Calculated properties

reaction Al(N(CH3)2)2(EtCp)* → Al(N(CH3)2)(EtCp)* + N(CH3)2* on Al/Ni-terminated NiAl(110); optB88-vdW//rev-vdW-DF2 (remark: the same calculation in rev-vdW-DF2 missed its lab check); intrinsic activation energy of the surface step, from the adsorbed reactant: 0.66 eV; ETS relative to the gas-phase reactant: -2.06 eV
amorphous Ga2O3, O atom (neighbours Ga at 1.83 Å (which has 4 O), Ga at 1.92 Å (3 O), Ga at 1.92 Å (5 O); 3.17 Å from the defect) at an O vacancy (charge +1; the missing O was bonded to 2 Ga; nearest metals Ga at 1.9 Å, Ga at 2.9 Å, Ga at 3.1 Å, Ga at 3.4 Å and Ga at 3.5 Å); r2SCAN (remark: a learned potential made the glass; this form is never the stable one in HSE06); s-orbital spin population in the atom's PAW sphere: 0.009 electrons; p-orbital spin population in the atom's PAW sphere: 0.058 electrons
wurtzite AlN in P63mc, Si on N's site, net spin 2 μB at charge +3 and 3 μB at charge +2; DD-r2SCAN (remark: one charge is never the lowest (negative U); the spin is unsure; one vibration describes it poorly; such barriers missed their lab check, and real ones can be far lower); nonradiative electron capture barrier in the Marcus approximation, charge state +3 before capture: 0.97 eV; classical barrier for hole capture at charge state +2 (configuration-coordinate diagram): 0.05 eV; ΔEb for h⁺ capture (Marcus), initial charge state +2: 0.00 eV
gaseous Rh(acac)(C2H4), name: (acetylacetonato)(ethylene)rhodium; PBE0-D3(BJ)//ωB97X-D3(BJ) (remark: not checked against measurements); VIE: 7.06 eV; IE_ad: 6.93 eV; vertical first electron affinity: 0.48 eV; EA (adiabatic): 1.02 eV; anion vertical electron detachment energy (VEDE): 1.76 eV
amorphous Ga-Zn mixed oxide with a molar Ga-to-Zn ratio of 5:1, O atom (bonded to 2 Ga and 1 Zn; 2.37 Å from the defect) at an O vacancy holding one H (charge -1; as H on metal; the missing O was bonded to 3 Ga; nearest metals Ga at 1.3 Å, Ga at 2.0 Å, Ga at 2.4 Å, Ga at 3.0 Å and Ga at 3.5 Å); LAK on r2SCAN geometries (remark: such values missed their lab check; a learned potential made the glass; metals trap two of the electrons, and in HSE06 such forms are almost never as stable as charge +1); ¹⁷O quadrupolar coupling constant C_Q: 4.25 MHz
H_i in low-density a-InGaZnO4 (ρ = 4.75 g/cm³); r2SCAN + transition-state theory (remark: a learned potential made the glass; the activation energy is too high, to judge by measurements); standard deviation across samples of the Arrhenius activation energy of defect diffusion, charge state +1, 100 to 400 °C: 0.21 eV
dissociative electron capture by gaseous SiHClI to give SiHCl⁻ and atomic iodine; CCSD(T)//ωB97X-D3(BJ) (remark: not checked against measurements); 0 K thermochemical threshold energy: 0.68 eV
free-standing (001) slab of polar orthorhombic (Pca21) HfO2 with 4 cation layers, [001] polar axis, 1×2 in-plane cell, O²⁻ excess on the positive side and deficit on the negative side of 1 each per 52 Å² cell, sides defined by the as-cut polarization; r2SCAN+rVV10 (remark: not checked against measurements); parent-crystal ΔE vs. bulk monoclinic (P21/c): 44.8 meV per cation
C vacancy near the interface of SiO2 on 4H-SiC(11-20), in 4H-SiC, 3.8 Å from interface 2, site coordinated by 4 Si; TASK (remark: one site in one model; a metastable level in HSE06; a nearby site is lower; a lower state of another sort isn't counted; includes a wider rearrangement of the stack; the same calculation in HSE06 missed its lab check); position of the +1/0 charge transition level relative to the valence-band maximum of 4H-SiC: 0.44 eV
the gas-phase reaction Co(EtCp)2 + H2 → Co(EtCp)H + EtCpH; r2SCAN-D4//PBE0-D3(BJ) (remark: not checked against measurements; the functionals disagree widely; a ground state's spin is unsure); heat of reaction at 298 K (ΔH, negative if exothermic): 200.5 kJ mol⁻¹
OH-terminated amorphous Al2O3 (7.2 OH nm⁻²), surface Al atom (bonded to 4 O, and to N of the adsorbate; 1.7 Å below the adsorbate-free surface's top heavy atom) beside intact adsorbed SiMe3(NMe2), areal coverage of 0.90 per square nanometer; r2SCAN ΔSCF on r2SCAN+rVV10 geometries (remark: its lab check passed, but had no case like this; one small patch, and a learned potential made the glass; the surface is metastable, as it has a lower form; its calibration, in a metal, may not carry over); Al 2p3/2 BE (vs. E_vac of the adsorbate-free surface, one-point calibration to experiment): 79.91 eV
amorphous SiO2 surface with an OH density of 4.1 nm⁻², tricarbonyl(1,3-cyclohexadiene)ruthenium adsorbed on a full inhibitor layer of trimethoxy(propyl)silane (bound by Si(nPr)(OMe)3 + H* → SiC5H13O2* + CH4O; 2.8 per nm²), less one molecule per cell,, A = 1.45 nm² per cell; transition-state theory on ωB97M-V//r2SCAN+rVV10 (remark: not checked against measurements; one patch of a glass that a learned potential made; the slab has a lower form; with estimated vibrations); Arrhenius activation energy for molecular desorption (250 °C): 0.65 eV; lg(k_des/s⁻¹), molecular desorption, T = 150 °C: 10.2; lg(k_des/s⁻¹), molecular desorption, T = 250 °C: 11.8; lg(k_des/s⁻¹), molecular desorption, T = 350 °C: 12.8
bare TiC(100) against amorphous SiO2 terminated by 4.1 OH per nm², initial uptake of HfCl4 after the inhibitor (dimethylamino)trimethylsilane (100 Pa; a full layer wherever it stays), P_prec = 10 Pa; transition-state theory on optB88-vdW//r2SCAN+rVV10 (no better than guessing on published processes) (remark: r2SCAN+rVV10 missed its lab check on sticking probabilities; first steps on ideal surfaces, not a film's selectivity; one patch of a glass that a learned potential made; the slab has a lower form; this approach missed its lab check on selectivity; uptake on SiO2 may be too high; uptake on TiC(100) may be too high); log₁₀(r(TiC(100))/r(SiO2)), T = 150 °C: 12.7; log₁₀(r(TiC(100))/r(SiO2)), T = 250 °C: 11.2
gas-phase reaction [Sc(OiPr)3]2 → 2 Sc(OiPr)3; a collision-limit estimate on r2SCAN-D4//PBE0-D3(BJ) (remark: not checked against measurements); upper bound on log10(k∞/s⁻¹) at 200 °C: -7.1; upper bound on log10(k∞/s⁻¹) at 300 °C: -1.8; upper bound on log10(k∞/s⁻¹) at 400 °C: 1.9
cubic Al3Zr; HSE06 (remark: not checked against measurements); ρ₀λ product (constant mean free path approximation): 9.81 ×10⁻¹⁶ Ω m²
CO on the bare Y2O3(111) surface, bixbyite structure, molecularly adsorbed at 0.52 per nm²; ωB97M-V//r2SCAN+rVV10; adsorption energy, negative when adsorption is favourable: -0.38 eV